First-principles data

We ran BEEF-vdW on TaNbW8Mo2 (space group P-1, no. 2) and found that its average volume per atom is 16.4 Å3/atom.
When Be2Si2P3Sb (space group C2, no. 5) is calculated with PBEsol, the average volume per atom is 18.1 Å3/atom.
When NiCuAl2 (space group P4/mmm, no. 123) is calculated with BEEF-vdW, the average volume per atom is 12.8 Å3/atom.
When Fr2NbSeCl5 (space group I4mm) (+3% uniaxial strain along [001]) is calculated with PBEsol, the average volume per atom is 32.3 Å3/atom.
We ran SevenNet-0 (machine-learned potential) on CaLa2Hg3 (space group P4/mmm, no. 123) and found that its average volume per atom is 29.3 Å3/atom.
We ran rigid-ion Morse (force field) on Ca3Sc2O6 (space group I4/mmm) and found that its average volume per atom is 14.1 Å3/atom.
When AlB3P2Sb2 (space group Cmm2) (at 3 GPa) is calculated with r2SCAN+SOC, the average volume per atom is 16.6 Å3/atom.
When Sn4Se3S3 (space group P2/m) is calculated with rVV10, the average volume per atom is 25.6 Å3/atom.